Relaxed structures from a DFT study of these cases:
- Nb in place of one Ru atom in the top plane of the Ru(10-11) surface
- Nb in place of one Ru atom 0.3 Å below the Ru(10-11) surface
- Nb in place of one Ru atom 2.3 Å below the Ru(10-11) surface
- Nb in place of one Ru atom 4.4 Å below the Ru(10-11) surface

They can include metastable forms, forms that only their symmetry keeps from distorting, and reference structures, such as a clean host or a free molecule. Many lattices were held, and may come from another functional. Learned potentials proposed many of the starting structures, and made any amorphous part.

A slab (1 Nb and 59 Ru atoms), relaxed in rev-vdW-DF2 with the first 20 atoms held:
60
Lattice="8.3445 0 0 -2.6488 7.9129 0 0 0 24.1" pbc="T T F"
Ru 7.756 1.501 5.5
Ru 5.557 3.083 5.5
Ru 3.358 4.666 5.5
Ru 1.16 6.248 5.5
Ru -1.039 7.831 5.5
Ru 4.023 0.952 5.843
Ru 1.825 2.535 5.843
Ru -0.374 4.117 5.843
Ru 5.772 5.7 5.843
Ru 3.573 7.283 5.843
Ru 5.997 1.376 7.556
Ru 3.798 2.958 7.556
Ru 1.6 4.541 7.556
Ru -0.599 6.123 7.556
Ru 5.547 7.706 7.556
Ru 2.264 0.827 7.899
Ru 0.066 2.41 7.899
Ru 6.212 3.992 7.899
Ru 4.013 5.575 7.899
Ru 1.814 7.158 7.899
Ru 4.236 1.25 9.616
Ru 2.037 2.83 9.62
Ru -0.159 4.414 9.616
Ru 5.987 5.996 9.614
Ru 3.786 7.581 9.614
Ru 0.506 0.703 9.962
Ru 6.65 2.286 9.963
Ru 4.451 3.868 9.959
Ru 2.255 5.448 9.959
Ru 0.058 7.032 9.962
Ru 2.48 1.122 11.67
Ru 0.277 2.708 11.67
Ru 6.431 4.298 11.665
Ru 4.229 5.875 11.671
Ru 2.035 7.462 11.665
Ru 7.088 0.572 12.013
Ru 4.903 2.164 12.01
Ru 2.696 3.745 12.021
Ru 0.496 5.336 12.01
Ru -1.707 6.903 12.014
Ru 4.668 4.165 13.75
Ru 2.469 5.748 13.75
Ru 0.727 1.01 13.783
Ru 6.869 2.57 13.763
Ru 0.257 7.33 13.763
Ru 5.319 0.437 14.068
Ru 3.14 2.014 14.064
Ru 0.913 3.616 14.064
Ru -1.273 5.182 14.068
Ru 4.886 6.787 14.08
Ru 7.293 0.885 15.737
Ru 2.931 4.071 15.733
Ru -1.475 7.197 15.737
Ru 5.086 2.469 15.752
Ru 0.727 5.606 15.753
Ru 3.571 0.296 16.042
Ru -0.853 3.48 16.042
Ru 5.315 5.066 16.042
Ru 3.117 6.648 16.042
Nb 1.428 1.983 16.205

A slab (1 Nb and 59 Ru atoms), relaxed in rev-vdW-DF2 with the first 20 atoms held:
60
Lattice="8.3445 0 0 -2.6488 7.9129 0 0 0 24.1" pbc="T T F"
Ru 7.756 1.501 5.5
Ru 5.557 3.083 5.5
Ru 3.358 4.666 5.5
Ru 1.16 6.248 5.5
Ru -1.039 7.831 5.5
Ru 4.023 0.952 5.843
Ru 1.825 2.535 5.843
Ru -0.374 4.117 5.843
Ru 5.772 5.7 5.843
Ru 3.573 7.283 5.843
Ru 5.997 1.376 7.556
Ru 3.798 2.958 7.556
Ru 1.6 4.541 7.556
Ru -0.599 6.123 7.556
Ru 5.547 7.706 7.556
Ru 2.264 0.827 7.899
Ru 0.066 2.41 7.899
Ru 6.212 3.992 7.899
Ru 4.013 5.575 7.899
Ru 1.814 7.158 7.899
Ru 4.238 1.248 9.621
Ru 2.039 2.833 9.617
Ru -0.162 4.415 9.621
Ru 5.987 5.999 9.614
Ru 3.788 7.581 9.614
Ru 0.506 0.703 9.957
Ru 6.652 2.284 9.96
Ru 4.453 3.868 9.96
Ru 2.254 5.45 9.96
Ru 0.054 7.033 9.96
Ru 2.474 1.127 11.66
Ru 0.284 2.704 11.66
Ru 6.427 4.286 11.666
Ru 4.229 5.875 11.675
Ru 2.023 7.455 11.667
Ru 7.091 0.583 12.012
Ru 4.89 2.163 12.02
Ru 2.696 3.745 12.021
Ru 0.498 5.324 12.02
Ru -1.699 6.909 12.012
Ru 0.716 0.995 13.751
Ru 6.862 2.576 13.757
Ru 4.659 4.173 13.755
Ru 2.478 5.744 13.755
Ru 0.264 7.325 13.758
Ru 5.322 0.443 14.072
Ru 3.134 2.031 14.079
Ru 0.931 3.617 14.079
Ru -1.27 5.188 14.072
Ru 4.863 6.756 14.079
Ru 7.311 0.883 15.736
Ru -1.484 7.213 15.737
Ru 5.162 2.466 15.75
Ru 0.7 5.677 15.75
Nb 2.867 3.982 15.908
Ru 3.561 0.356 16.044
Ru -0.793 3.49 16.044
Ru 1.338 1.859 16.052
Ru 5.315 5.08 16.055
Ru 3.129 6.652 16.054

A slab (1 Nb and 59 Ru atoms), relaxed in rev-vdW-DF2 with the first 20 atoms held:
60
Lattice="8.3445 0 0 -2.6488 7.9129 0 0 0 24.1" pbc="T T F"
Ru 7.756 1.501 5.5
Ru 5.557 3.083 5.5
Ru 3.358 4.666 5.5
Ru 1.16 6.248 5.5
Ru -1.039 7.831 5.5
Ru 4.023 0.952 5.843
Ru 1.825 2.535 5.843
Ru -0.374 4.117 5.843
Ru 5.772 5.7 5.843
Ru 3.573 7.283 5.843
Ru 5.997 1.376 7.556
Ru 3.798 2.958 7.556
Ru 1.6 4.541 7.556
Ru -0.599 6.123 7.556
Ru 5.547 7.706 7.556
Ru 2.264 0.827 7.899
Ru 0.066 2.41 7.899
Ru 6.212 3.992 7.899
Ru 4.013 5.575 7.899
Ru 1.814 7.158 7.899
Ru 4.241 1.247 9.617
Ru 2.042 2.837 9.624
Ru -0.164 4.417 9.617
Ru 5.98 5.996 9.605
Ru 3.787 7.574 9.605
Ru 0.506 0.704 9.972
Ru 6.656 2.284 9.958
Ru 4.455 3.868 9.965
Ru 2.254 5.452 9.965
Ru 0.053 7.036 9.958
Ru 2.491 1.129 11.653
Ru 0.28 2.721 11.653
Ru 6.426 4.281 11.677
Ru 4.236 5.884 11.676
Ru 2.02 7.452 11.677
Ru 7.07 0.575 12.003
Ru 4.896 2.165 12.022
Ru 2.693 3.741 12.02
Ru 0.5 5.33 12.022
Ru -1.698 6.886 12.003
Nb 0.718 0.997 13.81
Ru 6.847 2.599 13.784
Ru 4.662 4.171 13.762
Ru 2.476 5.744 13.761
Ru 0.292 7.317 13.784
Ru 5.35 0.451 14.096
Ru 3.154 2.029 14.085
Ru 0.924 3.634 14.085
Ru -1.269 5.216 14.096
Ru 4.86 6.75 14.101
Ru 2.904 4.034 15.747
Ru 7.289 0.912 15.81
Ru 5.125 2.489 15.77
Ru 0.734 5.65 15.769
Ru -1.447 7.202 15.811
Ru 3.579 0.327 16.05
Ru -0.825 3.497 16.05
Ru 5.304 5.072 16.05
Ru 3.126 6.639 16.049
Ru 1.378 1.915 16.096

A slab (1 Nb and 59 Ru atoms), relaxed in rev-vdW-DF2 with the first 20 atoms held:
60
Lattice="8.3445 0 0 -2.6488 7.9129 0 0 0 24.1" pbc="T T F"
Ru 7.756 1.501 5.5
Ru 5.557 3.083 5.5
Ru 3.358 4.666 5.5
Ru 1.16 6.248 5.5
Ru -1.039 7.831 5.5
Ru 4.023 0.952 5.843
Ru 1.825 2.535 5.843
Ru -0.374 4.117 5.843
Ru 5.772 5.7 5.843
Ru 3.573 7.283 5.843
Ru 5.997 1.376 7.556
Ru 3.798 2.958 7.556
Ru 1.6 4.541 7.556
Ru -0.599 6.123 7.556
Ru 5.547 7.706 7.556
Ru 2.264 0.827 7.899
Ru 0.066 2.41 7.899
Ru 6.212 3.992 7.899
Ru 4.013 5.575 7.899
Ru 1.814 7.158 7.899
Ru 4.232 1.249 9.627
Ru 2.052 2.84 9.598
Ru -0.157 4.431 9.598
Ru 5.986 5.991 9.627
Ru 3.795 7.591 9.633
Ru 0.512 0.683 9.953
Ru 6.631 2.285 9.953
Ru 4.454 3.876 9.969
Ru 2.253 5.449 9.967
Ru 0.063 7.037 9.969
Ru 2.502 1.109 11.691
Nb 0.288 2.719 11.686
Ru 6.403 4.307 11.691
Ru 4.223 5.882 11.67
Ru 2.038 7.454 11.67
Ru 7.085 0.568 12.038
Ru 4.908 2.165 12.032
Ru 2.724 3.752 12.035
Ru 0.495 5.358 12.035
Ru -1.704 6.924 12.032
Ru 0.72 0.982 13.807
Ru 6.848 2.577 13.806
Ru 4.676 4.16 13.793
Ru 2.457 5.733 13.777
Ru 0.261 7.337 13.793
Ru 5.319 0.438 14.097
Ru 3.117 2.032 14.098
Ru 0.934 3.616 14.134
Ru -1.262 5.183 14.099
Ru 4.872 6.766 14.097
Ru 7.311 0.882 15.771
Ru 5.109 2.471 15.774
Ru 2.933 4.064 15.78
Ru 0.724 5.654 15.78
Ru -1.477 7.212 15.774
Ru 3.566 0.323 16.066
Ru 1.371 1.899 16.078
Ru -0.834 3.485 16.077
Ru 5.32 5.067 16.066
Ru 3.114 6.646 16.057
